According to PBEsol on HSE06 geometries, Y_i in diamond cubic silicon [No. 227] (charge +1, spin 1, about C3v symmetry, nucleus: Si with 4 Si at 2.33 to 2.50 Å and 1 Y at 2.87 Å, 2.87 Å from the atom with the most spin, mean of 3 alike) (remark: the ground state is unsure) has a net spin on the atom (in its Voronoi cell) of 0.093 electrons.